Task: estimate the MACE-MPA-0 (machine-learned potential) result for Ta₃WV₄Ge₄ [#107] (remark: doubtful: the cell and its end members may not have kept one structure).
Answer: energy of mixing from TaVGe and WVGe in the P4/nmm structure 4.576 meV/atom